Simulation summary

At the r2SCAN+rVV10 level, initially clean monoclinic HfO2(-111) with 1.5 O per nm² each replaced by 2 Cl (surface unit cell of 1.31 nm²) shows a modification-induced vacuum level shift, measured against the potential deep inside the slab of 0.60 eV.
According to RPBE//r2SCAN+rVV10, Si(111), with one H on each top Si atom, after adsorbing 10.4 H per nm² (1.15 nm² cell) (remark: a rebuilt layer, which a real surface needn't reach; r2SCAN+rVV10 missed its lab check on level shifts) has a modification-induced vacuum level shift, measured against the potential deep inside the slab of -0.01 eV.